Computed values

1. pseudomorphic Al on Pd(110), 3 monolayers: r2SCAN+rVV10 (remark: the program warned about an electronic state; the slab's magnetism may be an artefact) vacuum level relative to the Fermi level 4.31 eV, shortest interfacial bond length to substrate Pd 2.49 Å, mean Bader charge per first-layer atom 1.60 e, absolute Hirshfeld spin moment per atom of the top layer 0.00 μ_B
2. an adlayer of CH on Si-terminated Mo5Si3(110), 1.01 nm² cell: rev-vdW-DF2 (remark: at best metastable in rev-vdW-DF2) work function of the adsorbate-covered surface at 9.9 per nm² 4.02 eV, mean atoms-in-molecules (Bader) net charge per adsorbate at 9.9 per square nanometre -1.51 e, work function of the adsorbate-covered surface at 11.9 per nm² 4.04 eV, mean atoms-in-molecules (Bader) net charge per adsorbate at 11.9 per square nanometre -1.50 e
3. initially bare Pt(111), after adsorbing 11.2 I per nm², 0.80 nm² cell: rev-vdW-DF2//r2SCAN+rVV10 (remark: a rebuilt layer, which a real surface needn't reach; r2SCAN+rVV10 missed its lab check on level shifts; r2SCAN+rVV10's magnetism here may be an artefact) vacuum level relative to the Fermi level 6.09 eV, Φ(modified) − Φ(unmodified) 0.16 eV
4. TiN(100) (clean surface), inhibitor layer of hexafluoroacetylacetone (enol) (bound by Hhfac → C5HO2F6* + ½ H2), 0.6 molecules per nm² in a 1.78 nm² surface cell: r2SCAN+rVV10 electronic work function (eWF) 3.55 eV